{"compound": "HfAg", "space_group": "#129", "method": "r²SCAN", "V/N [Å³/atom]": 19}
{"compound": "alpha-Pt₂Si", "method": "r²SCAN", "calculated density [g/cm3]": 14.99, "cohesive energy [eV per atom]": 6.11, "density of states at the Fermi level [per eV per atom]": 0.23, "expt.": "density 15.196 g/cm³ (α, ZrH2 type, at 34 at.% Si, X-ray density)"}
{"compound": "Zr16B", "space_group": "P-3m1", "system": "no spin", "method": "r²SCAN", "V/N [Å³/atom]": 23}
{"compound": "ThCu₃", "space_group": "#59", "method": "r²SCAN", "calculated density [g/cm3]": 9.89, "signed distance to the hull of all other phases (positive above) [meV atom⁻¹]": 114, "cohesive energy [eV per atom]": 4.46, "density of states at the Fermi level [per eV per atom]": 0.42}
{"compound": "Nb4GaC2", "space_group": "P63/mmc", "method": "r²SCAN", "G-modulus [GPa]": 116, "Young's modulus of elasticity [GPa]": 293}
{"compound": "orthorhombic Sr₂Si", "space_group": "#62", "method": "DD-r²SCANH with spin-orbit coupling", "E_g^dir − E_g (DD-r2SCANH) [eV]": 0.00}
{"compound": "SrAl2O4", "space_group": "P21", "system": "(001) surface", "method": "band alignment in G0W0 (on r²SCAN's bands)", "remark": "from the mean of two faces 1.4 eV apart; about 0.6 eV more on a face of like energy", "IP (G0W0, most stable surface) [eV]": 8.49, "EA (G0W0, most stable surface) [eV]": 1.08}
{"compound": "La₂W₃O₁₂", "space_group": "#60", "method": "HSE06", "formation energy per atom [eV per atom]": -2.7, "expt.": "La2W3O12 (C2/c): formation enthalpy -4540 kJ/mol, or -2.768 eV/atom"}